Q: What does r2SCAN+rVV10 give for triclinic C₁₄H₁₇N₅ (P1̄)?
A: The electron effective mass m* is 2.10 m_0.

Q: What does r2SCAN+rVV10 give for monoclinic LiNpCl₅ (C2/c)?
A: The electron effective mass m* is 7.00 m_0.

Task: estimate the r2SCAN+U result for monoclinic Ba₂NdMoO₆ (C2/m).
Answer: electron effective mass m* 1.00 m_0

Task: estimate the r2SCAN result for orthorhombic Ca₂InAlO₅ (Cmc2₁).
Answer: electron effective mass m* 0.39 m_0

Q: What does r2SCAN give for monoclinic RhGeSe (P2₁)?
A: The electron effective mass m* is 0.95 m_0.

Task: estimate the r2SCAN result for tetragonal BaMg₂F₆ (P4/mmm).
Answer: electron effective mass m* 0.60 m_0

Task: estimate the r2SCAN+rVV10 result for triclinic C₂₁H₃₄O₄SSi (P1).
Answer: electron effective mass m* 8.60 m_0

Q: What does HSE06 + SOC give for rhombohedral BiSb₃Te₆ (R3m)?
A: The electron effective mass m* is 0.23 m_0.

Task: estimate the r2SCAN+U result for monoclinic CdGaWO₅ (C2/c).
Answer: electron effective mass m* 0.46 m_0

Task: estimate the r2SCAN result for trigonal YCu₂InO₄ (P3̄m1).
Answer: electron effective mass m* 0.54 m_0

Task: estimate the r2SCAN result for tetragonal SrAgP (I4₁md).
Answer: electron effective mass m* 0.94 m_0

Q: What does r2SCAN+rVV10 give for orthorhombic RbLaHgS₃ (Cmcm)?
A: The electron effective mass m* is 0.36 m_0.

Q: What does r2SCAN+rVV10 give for monoclinic ordered TlBr₀.₄Cl₀.₆ (C2/m)?
A: The electron effective mass m* is 0.33 m_0.

Q: What does r2SCAN+rVV10 give for vanadocene (C₁₀H₁₀V)?
A: The electron effective mass m* is 5.10 m_0.

Q: What does r2SCAN give for monazite-type LaVO₄?
A: The electron effective mass m* is 6.20 m_0.

Q: What does r2SCAN+rVV10 give for cubic (NH₄)₂SnCl₆ (Fm3̄m)?
A: The electron effective mass m* is 0.45 m_0.

Task: estimate the r2SCAN result for orthorhombic RbEuZrF₇ (Cmcm).
Answer: electron effective mass m* 15.00 m_0

Task: estimate the r2SCAN result for K5AlGe8 (R-3m).
Answer: electron effective mass m* 0.45 m_0

Task: estimate the r2SCAN+rVV10 result for monoclinic C₁₂H₈MoN₂O₄Zn (P2₁/m).
Answer: electron effective mass m* 5.20 m_0

Task: estimate the r2SCAN+U result for monoclinic Ca₃CoNb₂O₉ (P2₁/c).
Answer: electron effective mass m* 3.50 m_0

Q: What does r2SCAN+rVV10 give for cubic Rb₂Po (Fm3̄m)?
A: The electron effective mass m* is 0.28 m_0.

Q: What does r2SCAN give for orthorhombic AgMnPaS₄ (Imma)?
A: The electron effective mass m* is 3.70 m_0.

Q: What does r2SCAN+rVV10 give for orthorhombic Cs₂Cu₂HfTe₄ (C222)?
A: The electron effective mass m* is 0.54 m_0.

Task: estimate the r2SCAN+rVV10 result for triclinic C₁₅H₁₂N₄O₄S (P1̄).
Answer: electron effective mass m* 47.00 m_0